AK13 run on GaAl4As2Sb3 (I-4m2), -1.5% biaxial strain in the (001) plane finished: hole conductivity effective mass (directional harmonic mean) = 0.264 m_e